| Compound | System | Theory | Remark | Result |
|---|---|---|---|---|
| amorphous In-Ga-Zn oxide (In:Ga:Zn = 5:1:6) | Ga atom (neighbours O at 1.87, 1.89 and 1.91 Å; nearest metal Zn at 3.18 Å; 1.8 Å from the defect) with the most spin in its sphere at an O vacancy (charge +1; the missing O was bonded to 1 In, 1 Ga and 1 Zn; nearest metals Ga at 1.8 Å, Zn at 2.1 Å, In at 2.4 Å, Zn at 3.3 Å and Zn at 3.8 Å) | HSE06 on r2SCAN geometries | a learned potential made the glass; it may ionize in a larger cell; this form is never the stable one in HSE06 | spin-up minus spin-down s-electron count in the atomic PAW sphere 0.125 electrons; p-electron spin moment of the atom within its PAW sphere 0.100 electrons; d component of the site-projected spin magnetisation (PAW sphere) 0.012 electrons |
| amorphous In-Zn-O with In:Zn = 2:1 | O atom (neighbours In at 2.14 Å (which has 4 O), In at 2.16 Å (5 O), In at 2.24 Å (5 O), In at 2.43 Å (6 O); 3.0 Å from the defect) at an O vacancy (charge +1; the missing O was bonded to 3 In; nearest metals In at 1.8 Å, In at 2.3 Å, In at 3.4 Å, In at 3.6 Å and In at 3.7 Å) | HSE06 on r2SCAN geometries | a learned potential made the glass; it may ionize in a larger cell; this form is never the stable one in HSE06 | spin-up minus spin-down s-electron count in the atomic PAW sphere 0.008 electrons; p-electron spin moment of the atom within its PAW sphere 0.061 electrons |
| amorphous InGaZnO4 with a low mass density of 5.24 g cm⁻³ | O atom (neighbours Zn at 1.92 Å (which has 3 O), In at 2.12 Å (5 O), In at 2.22 Å (5 O), In at 2.33 Å (6 O); 2.38 Å from the defect) at an O vacancy holding two H (charge +1; as two H on metals; the missing O was bonded to 2 In and 2 Zn; nearest metals In at 2.0 Å, In at 2.2 Å, Zn at 2.2 Å, Zn at 2.3 Å and Ga at 3.4 Å) | DFT (r2SCAN) | a learned potential made the glass; this form is never the stable one in HSE06 | spin-up minus spin-down s-electron count in the atomic PAW sphere 0.004 electrons; p-electron spin moment of the atom within its PAW sphere 0.120 electrons |
| amorphous In-Ga-Zn-O (In:Ga:Zn = 1:3:6) | Zn atom (neighbours O at 1.89, 1.95, 1.97 and 1.99 Å; nearest metal In at 2.88 Å; 6.0 Å from the defect) at an O vacancy holding one H (charge 0; as H on metal; the missing O was bonded to 1 Ga and 3 Zn; nearest metals Zn at 1.5 Å, Ga at 2.1 Å, Zn at 2.6 Å, Zn at 3.1 Å and Ga at 3.2 Å) | DFT (r2SCAN) | a learned potential made the glass; this form is never the stable one in HSE06 | spin-up minus spin-down s-electron count in the atomic PAW sphere 0.002 electrons; p-electron spin moment of the atom within its PAW sphere 0.003 electrons; d component of the site-projected spin magnetisation (PAW sphere) 0.002 electrons |
| amorphous In-Ga-Zn-O (In:Ga:Zn = 4:2:3) | O atom (neighbours Ga at 1.92 Å (which has 3 O), Ga at 2.02 Å (5 O), In at 2.19 Å (6 O), In at 2.22 Å (6 O); 2.96 Å from the defect) at an O vacancy (charge +1; the missing O was bonded to 1 In, 1 Ga and 1 Zn; nearest metals Ga at 1.7 Å, Zn at 1.9 Å, In at 2.1 Å, In at 3.2 Å and Ga at 3.3 Å) | DFT (r2SCAN) | a learned potential made the glass; this form is never the stable one in HSE06 | spin-up minus spin-down s-electron count in the atomic PAW sphere 0.004 electrons; p-electron spin moment of the atom within its PAW sphere 0.033 electrons |
| amorphous Ga-Zn oxide (Ga:Zn = 2:1) | Ga atom (neighbours O at 1.84, 1.85, 1.85 and 1.90 Å; nearest metal Ga at 3.03 Å; 4.43 Å from the defect) at an O vacancy (charge +1; the missing O was bonded to 3 Ga; nearest metals Ga at 1.5 Å, Ga at 2.0 Å, Ga at 2.9 Å, Zn at 3.4 Å and Ga at 3.5 Å) | DFT (r2SCAN) | a learned potential made the glass; this form is never the stable one in HSE06 | spin-up minus spin-down s-electron count in the atomic PAW sphere 0.003 electrons; p-electron spin moment of the atom within its PAW sphere 0.004 electrons; d component of the site-projected spin magnetisation (PAW sphere) 0.002 electrons |
| amorphous Ga-Zn-O with Ga:Zn = 1:5 | O atom (neighbours Ga at 1.85 Å (which has 3 O), Zn at 1.97 Å (4 O), Zn at 2.03 Å (4 O), Zn at 2.04 Å (4 O); 2.83 Å from the defect) at an O vacancy (charge +1; the missing O was bonded to 1 Ga and 2 Zn; nearest metals Ga at 1.7 Å, Zn at 1.9 Å, Zn at 2.0 Å, Ga at 3.1 Å and Zn at 3.2 Å) | DFT (r2SCAN) | a learned potential made the glass; this form is never the stable one in HSE06 | spin-up minus spin-down s-electron count in the atomic PAW sphere 0.004 electrons; p-electron spin moment of the atom within its PAW sphere 0.048 electrons |
| amorphous In-Ga-Zn-O (In:Ga:Zn = 3:2:1) | Ga atom (neighbours O at 1.82, 1.87 and 1.94 Å; nearest metal Zn at 2.80 Å; 2.2 Å from the defect) with the most spin in its sphere at an O vacancy (charge +1; the missing O was bonded to 1 In and 2 Ga; nearest metals In at 2.1 Å, Ga at 2.2 Å, Ga at 2.4 Å, Ga at 3.2 Å and In at 3.8 Å) | LAK on r2SCAN geometries | a learned potential made the glass; this form is never the stable one in HSE06 | spin-up minus spin-down s-electron count in the atomic PAW sphere 0.165 electrons; p-electron spin moment of the atom within its PAW sphere 0.125 electrons; d component of the site-projected spin magnetisation (PAW sphere) -0.004 electrons |
| amorphous In-Ga-Zn-O (In:Ga:Zn = 1:1:2) | In atom (neighbours O at 2.14, 2.16, 2.18, 2.21, 2.22 and 2.44 Å; nearest metal In at 3.20 Å; 5.08 Å from the defect) at an O vacancy (charge +1; the missing O was bonded to 2 In and 2 Zn; nearest metals Zn at 1.7 Å, In at 2.3 Å, In at 2.8 Å, Zn at 3.1 Å and Ga at 3.1 Å) | DFT (r2SCAN) | a learned potential made the glass; it may ionize in a larger cell; this form is never the stable one in HSE06 | spin-up minus spin-down s-electron count in the atomic PAW sphere 0.004 electrons; p-electron spin moment of the atom within its PAW sphere 0.001 electrons; d component of the site-projected spin magnetisation (PAW sphere) 0.000 electrons |
| amorphous In-Zn-O with In:Zn = 5:1 | O atom (neighbours Zn at 1.99 Å (which has 4 O), In at 2.15 Å (6 O), In at 2.20 Å (5 O), In at 2.31 Å (6 O); 2.74 Å from the defect) at an O vacancy holding two H (charge +1; as two H on metals; the missing O was bonded to 4 In and 1 Zn; nearest metals Zn at 1.9 Å, In at 2.4 Å, In at 2.6 Å, In at 2.8 Å and In at 2.8 Å) | LAK on r2SCAN geometries | a learned potential made the glass; the structure isn't a minimum in HSE06; this form is never the stable one in HSE06 | spin-up minus spin-down s-electron count in the atomic PAW sphere 0.002 electrons; p-electron spin moment of the atom within its PAW sphere 0.051 electrons |
| amorphous In-Ga-O with In:Ga = 1:5 | In atom (neighbours O at 2.06, 2.08, 2.10 and 2.27 Å; nearest metal Ga at 3.02 Å; 1.94 Å from the defect) at an O vacancy (charge +1; the missing O was bonded to 1 In and 2 Ga; nearest metals Ga at 1.7 Å, In at 1.9 Å, Ga at 2.3 Å, Ga at 3.2 Å and Ga at 3.4 Å) | HSE06 on r2SCAN geometries | a learned potential made the glass; this form is never the stable one in HSE06 | spin-up minus spin-down s-electron count in the atomic PAW sphere 0.044 electrons; p-electron spin moment of the atom within its PAW sphere 0.037 electrons; d component of the site-projected spin magnetisation (PAW sphere) 0.019 electrons |
| amorphous Ga2O3 | Ga atom (neighbours O at 1.81, 1.86, 1.89 and 1.90 Å; nearest metal Ga at 2.74 Å; 3.11 Å from the defect) at an O vacancy (charge +1; the missing O was bonded to 3 Ga; nearest metals Ga at 1.7 Å, Ga at 1.8 Å, Ga at 2.1 Å, Ga at 3.1 Å and Ga at 3.1 Å) | LAK on r2SCAN geometries | a learned potential made the glass; this form is never the stable one in HSE06 | spin-up minus spin-down s-electron count in the atomic PAW sphere 0.006 electrons; p-electron spin moment of the atom within its PAW sphere 0.005 electrons; d component of the site-projected spin magnetisation (PAW sphere) 0.001 electrons |
| amorphous In-Zn-O with In:Zn = 1:5 | In atom (neighbours O at 2.04, 2.08, 2.12 and 2.13 Å; nearest metal Zn at 3.07 Å; 2.02 Å from the defect) at an O vacancy (charge +1; the missing O was bonded to 3 In; nearest metals In at 2.0 Å, In at 2.0 Å, In at 2.2 Å, Zn at 3.2 Å and Zn at 3.2 Å) | HSE06 on r2SCAN geometries | a learned potential made the glass; it may ionize in a larger cell; this form is never the stable one in HSE06 | spin-up minus spin-down s-electron count in the atomic PAW sphere 0.007 electrons; p-electron spin moment of the atom within its PAW sphere 0.004 electrons; d component of the site-projected spin magnetisation (PAW sphere) 0.004 electrons |
| amorphous In-Ga-Zn-O (In:Ga:Zn = 3:1:1) | In atom (neighbours O at 2.06, 2.08, 2.16, 2.18 and 2.25 Å; nearest metal In at 3.09 Å; 2.36 Å from the defect) at an O vacancy (charge +1; the missing O was bonded to 2 In, 1 Ga and 1 Zn; nearest metals Ga at 1.9 Å, In at 2.4 Å, In at 2.5 Å, Zn at 2.5 Å and In at 3.6 Å) | DFT (r2SCAN) | a learned potential made the glass; it may ionize in a larger cell; this form is never the stable one in HSE06 | spin-up minus spin-down s-electron count in the atomic PAW sphere 0.010 electrons; p-electron spin moment of the atom within its PAW sphere 0.005 electrons; d component of the site-projected spin magnetisation (PAW sphere) 0.003 electrons |
| amorphous In-Ga-Zn-O (In:Ga:Zn = 2:3:1) | In atom (neighbours O at 2.09, 2.12, 2.19 and 2.39 Å; nearest metal Zn at 2.77 Å; 1.88 Å from the defect) with the most spin in its sphere at an O vacancy (charge +1; the missing O was bonded to 2 In, 1 Ga and 1 Zn; nearest metals Zn at 1.6 Å, In at 1.9 Å, In at 2.4 Å, Ga at 2.6 Å and Ga at 3.7 Å) | LAK on r2SCAN geometries | a learned potential made the glass; it may ionize in a larger cell; this form is never the stable one in HSE06 | spin-up minus spin-down s-electron count in the atomic PAW sphere 0.184 electrons; p-electron spin moment of the atom within its PAW sphere 0.087 electrons; d component of the site-projected spin magnetisation (PAW sphere) -0.002 electrons |
| amorphous In-Ga-Zn-O (In:Ga:Zn = 1:2:1) | In atom (neighbours O at 2.09, 2.09, 2.11, 2.19 and 2.24 Å; nearest metal Zn at 3.09 Å; 2.74 Å from the defect) at interstitial H (charge 0; as unbonded H; nearest metals Zn at 2.3 Å, Ga at 2.5 Å, Zn at 2.7 Å, Ga at 2.7 Å and In at 2.7 Å) | HSE06 on r2SCAN geometries | a learned potential made the glass; this form is never the stable one in HSE06 | spin-up minus spin-down s-electron count in the atomic PAW sphere -0.003 electrons; p-electron spin moment of the atom within its PAW sphere -0.002 electrons; d component of the site-projected spin magnetisation (PAW sphere) 0.000 electrons |
| amorphous In-Ga-Zn oxide (In:Ga:Zn = 1:1:4) | O atom (neighbours Zn at 1.89 Å (which has 3 O), Zn at 1.99 Å (4 O), In at 2.22 Å (4 O), In at 2.35 Å (6 O); 2.11 Å from the defect) at an O vacancy holding one H (charge 0; as H on metal; the missing O was bonded to 2 In and 2 Zn; nearest metals In at 1.9 Å, In at 2.2 Å, Zn at 2.3 Å, Zn at 2.5 Å and In at 3.5 Å) | LAK on r2SCAN geometries | a learned potential made the glass; it may ionize in a larger cell; this form is never the stable one in HSE06 | spin-up minus spin-down s-electron count in the atomic PAW sphere 0.005 electrons; p-electron spin moment of the atom within its PAW sphere 0.066 electrons |
| amorphous In-Ga-Zn oxide (In:Ga:Zn = 2:1:1) | Zn atom (neighbours O at 1.87, 1.93 and 2.04 Å; nearest metal Zn at 2.68 Å; 1.93 Å from the defect) at an O vacancy (charge +1; the missing O was bonded to 2 In and 2 Zn; nearest metals Zn at 1.8 Å, Zn at 1.9 Å, In at 2.0 Å, In at 2.4 Å and Ga at 3.7 Å) | HSE06 on r2SCAN geometries | a learned potential made the glass; it may ionize in a larger cell; this form is never the stable one in HSE06 | spin-up minus spin-down s-electron count in the atomic PAW sphere 0.026 electrons; p-electron spin moment of the atom within its PAW sphere 0.022 electrons; d component of the site-projected spin magnetisation (PAW sphere) 0.010 electrons |
| amorphous In-Ga-O with In:Ga = 1:2 | In atom (neighbours O at 2.08, 2.10, 2.11, 2.11 and 2.32 Å; nearest metal Ga at 3.02 Å; 2.17 Å from the defect) at an O vacancy (charge +1; the missing O was bonded to 4 In; nearest metals In at 2.2 Å, In at 2.3 Å, In at 2.3 Å, Ga at 3.3 Å and Ga at 3.6 Å) | LAK on r2SCAN geometries | a learned potential made the glass; it may ionize in a larger cell; this form is never the stable one in HSE06 | spin-up minus spin-down s-electron count in the atomic PAW sphere 0.011 electrons; p-electron spin moment of the atom within its PAW sphere 0.001 electrons; d component of the site-projected spin magnetisation (PAW sphere) 0.001 electrons |
| amorphous In-Zn-O with In:Zn = 1:1 | In atom (neighbours O at 2.09, 2.14, 2.14, 2.14 and 2.25 Å; nearest metal In at 2.92 Å; 4.5 Å from the defect) at an O vacancy (charge +1; the missing O was bonded to 3 In; nearest metals In at 1.9 Å, In at 2.1 Å, In at 2.7 Å, Zn at 3.0 Å and Zn at 3.3 Å) | HSE06 on r2SCAN geometries | a learned potential made the glass; this form is never the stable one in HSE06 | spin-up minus spin-down s-electron count in the atomic PAW sphere -0.001 electrons; p-electron spin moment of the atom within its PAW sphere 0.000 electrons; d component of the site-projected spin magnetisation (PAW sphere) 0.000 electrons |
| amorphous Ga-Zn oxide (Ga:Zn = 1:1) | Zn atom (neighbours O at 1.94, 1.97, 2.01 and 2.07 Å; nearest metal Ga at 2.94 Å; 2.45 Å from the defect) at interstitial H (charge 0; as H on metal; nearest metals Zn at 1.7 Å, Zn at 2.4 Å, Ga at 2.6 Å, Zn at 2.9 Å and Ga at 3.0 Å) | HSE06 on r2SCAN geometries | a learned potential made the glass; this form is never the stable one in HSE06 | spin-up minus spin-down s-electron count in the atomic PAW sphere -0.002 electrons; p-electron spin moment of the atom within its PAW sphere -0.001 electrons; d component of the site-projected spin magnetisation (PAW sphere) 0.007 electrons |
| amorphous In-Ga-Zn oxide (In:Ga:Zn = 1:3:2) | O atom (neighbours Ga at 1.86 Å (which has 4 O), Zn at 1.94 Å (4 O), Zn at 1.94 Å (4 O), In at 2.40 Å (4 O); 3.03 Å from the defect) at an O vacancy (charge +1; the missing O was bonded to 2 In and 1 Ga; nearest metals In at 1.6 Å, In at 2.3 Å, Ga at 2.8 Å, Zn at 3.3 Å and Ga at 3.4 Å) | HSE06 on r2SCAN geometries | a learned potential made the glass; this form is never the stable one in HSE06 | spin-up minus spin-down s-electron count in the atomic PAW sphere 0.006 electrons; p-electron spin moment of the atom within its PAW sphere 0.048 electrons |
| amorphous In-Ga-Zn-O (In:Ga:Zn = 2:1:2) | Zn atom (neighbours O at 1.97, 2.00, 2.06 and 2.16 Å; H at 1.66 Å; nearest metal Zn at 2.63 Å; 1.66 Å from the defect) at interstitial H (charge 0; as H on metal; nearest metals Zn at 1.7 Å, Ga at 3.0 Å, Zn at 3.4 Å, In at 3.4 Å and In at 3.5 Å) | HSE06 on r2SCAN geometries | a learned potential made the glass; the structure isn't a minimum in HSE06; this form is never the stable one in HSE06 | spin-up minus spin-down s-electron count in the atomic PAW sphere 0.003 electrons; p-electron spin moment of the atom within its PAW sphere 0.028 electrons; d component of the site-projected spin magnetisation (PAW sphere) 0.077 electrons |
| amorphous In-Ga-Zn oxide (In:Ga:Zn = 3:1:2) | In atom (neighbours O at 2.08, 2.09, 2.18, 2.39 and 2.53 Å; nearest metal Zn at 3.24 Å; 1.98 Å from the defect) with the most spin in its sphere at an O vacancy (charge +1; the missing O was bonded to 3 In; nearest metals In at 2.0 Å, In at 2.0 Å, In at 2.2 Å, Ga at 3.5 Å and Zn at 3.7 Å) | LAK on r2SCAN geometries | a learned potential made the glass; this form is never the stable one in HSE06 | spin-up minus spin-down s-electron count in the atomic PAW sphere 0.062 electrons; p-electron spin moment of the atom within its PAW sphere 0.057 electrons; d component of the site-projected spin magnetisation (PAW sphere) 0.004 electrons |